Calculated properties

## hydroxylated α-Al2O3(0001) with 15.3 bridging OH/nm², reaction O-H* + GaMe3 → O-GaMe2* + CH4 (first ligand exchange), A = 1.37 nm² per surface cell
r²SCAN+rVV10 results
length of the newly formed Ga-O bond in the product: 1.87 Å